We ran TASK on V_Si near the SiO2/Si0.25Ge0.75(001) interface (Si0.25Ge0.75 strain-relaxed) (1.0 Å into the Si0.25Ge0.75 from interface 1, at a site bonded to 1 Ge + 1 O + 2 Si) (remark: one site in one model; shallow levels aren't counted; a nearby site is lower; a lower state of another sort isn't counted; includes a wider rearrangement of the stack; its rebonding leaves an atom further out short of a bond) and found that its equilibrium charge state with E_F = E_VBM of Si0.25Ge0.75 is 0.00 e and its q (E_F at Si0.25Ge0.75 CBM) is -2 e.